Simulation summary

## reaction Si(OH)₃-OTi(OH)₃ + HF₂⁻ (aqueous Si–O cleavage, Ti silicate cluster model), extra explicit waters: 3, etchant: 1 M, mechanism: associative
PBE0-D3(BJ)/SMD//B3LYP-D4 results
remark: this method missed its lab check; the change with temperature is unreliable; the metal has fewer neighbors than in many solids, so may react far more easily than its film; the metal may hold too few waters; forms with a further bridge, which can be much lower, were left out
lg(k/s⁻¹) per bond from Eyring theory at 80 °C and c(etchant) = 1 mol/L: 4.5

## the aqueous cleavage of the Si-N bond of Si(NH2)2F-NHSiH3 (a cluster model of silicon nitride) by HF with HCl, 3 further explicit waters, etchant at 1 mol/L, its parts already together, associative path
r2SCAN-D4/SMD//B3LYP-D4 results
remark: this method missed its lab check; the change with temperature is unreliable; probably overstates the barrier, as another protonated group would leave first; ωB97M-V's Si-N barriers are far below those from measured etch rates
per-bond log10 TST rate (rate in s⁻¹) for 1 M preassociated etchant at T = 80 °C: 8.5

## hydrolytic Si–N scission mediated by aqueous H₃PO₄ in a Si(NHSiH₃)(NH₂)₂-NHSiH₃ cluster representing silicon nitride, extra explicit waters: 3, etchant: 1 M, mechanism: associative
LC-ωPBE-D3(BJ)/SMD//B3LYP-D4 results
remark: this method missed its lab check; the change with temperature is unreliable; probably overstates the barrier, as another protonated group would leave first; ωB97M-V's Si-N barriers are far below those from measured etch rates
lg(k/s⁻¹) per bond from Eyring theory at 80 °C and c(etchant) = 1 mol/L: 7.3
lg(k/s⁻¹) per bond from Eyring theory at 160 °C and c(etchant) = 1 mol/L: 7.8

## hydrolysis of the Si–N bond in the SiCN cluster model Si(NH₂)₃-NHSi(CH₃)₃ by H2O in aqueous solution, in neat water with 3 additional explicit waters, associative route
ωB97M-V/C-PCM//B3LYP-D4 results
remark: this method missed its lab check; the change with temperature is unreliable; ωB97M-V's Si-N barriers are far below those from measured etch rates
log10 of the Eyring rate constant per bond (s⁻¹) in pure water at 80 °C: -1.4
log10 of the Eyring rate constant per bond (s⁻¹) in pure water at 160 °C: -0.4

## Si-C bond breaking by OH⁻ in the water-solvated Si(CH₃)₃-CH₃ cluster model of a low-permittivity organosilicate, extra explicit H2O: 3, etchant: 1 mol/L, pathway: direct, no adduct
ωB97M-V/C-PCM//B3LYP-D4 results
remark: this method missed its lab check; the change with temperature is unreliable; B3LYP-D4 and ωB97M-V disagree, so the saddle may be misplaced
lg(k/s⁻¹) per bond from Eyring theory at 80 °C and c(etchant) = 1 mol/L: -14.3

## HF-mediated Mo–O bond scission in the MoO₃ model cluster MoO₂(OH)-OMoO₂OH in water, 3 additional explicit waters, etchant concentration 1 mol/L, via initial coordination of the entering group to the metal
LC-ωPBE-D3(BJ)/SMD//B3LYP-D4 results
remark: this method missed its lab check; the change with temperature is unreliable; the metal has fewer neighbors than in many solids, so may react far more easily than its film; the metal may hold too few waters; ωB97M-V's barriers on metals are below measured ones; forms with a further bridge, which can be much lower, were left out
lg(k/s⁻¹) per bond from Eyring theory at 80 °C and c(etchant) = 1 mol/L: 3.6

## hydrolysis of the In–O bond in the In₂O₃ cluster model In(OH)F(H₂O)-OIn(OH)₂(H₂O) by H2O in aqueous solution, hydrolyzed in pure water, 3 more waters included explicitly
ωB97M-V/C-PCM//B3LYP-D4 results
remark: this method missed its lab check; the change with temperature is unreliable; the metal has fewer neighbors than in many solids, so may react far more easily than its film; the metal may hold too few waters; ωB97M-V's barriers on metals are below measured ones; forms with a further bridge, which can be much lower, were left out
log10 of the Eyring rate constant per bond (s⁻¹) in pure water at 80 °C: 4.5
log10 of the Eyring rate constant per bond (s⁻¹) in pure water at 160 °C: 5.9

## HCl-mediated Ga–O bond scission in the Ga₂O₃ model cluster Ga(OH)₂(H₂O)-OGa(OH)₂(H₂O) in water, microsolvated by 3 additional H2O, c(preassociated etchant) = 1 mol/L, entering ligand first adds to the metal center
r2SCAN-D4/SMD//B3LYP-D4 results
remark: this method missed its lab check; the change with temperature is unreliable; the metal has fewer neighbors than in many solids, so may react far more easily than its film; the metal may hold too few waters; ωB97M-V's barriers on metals are below measured ones; forms with a further bridge, which can be much lower, were left out
per-bond log10 TST rate (rate in s⁻¹) for 1 M preassociated etchant at T = 80 °C: 8.6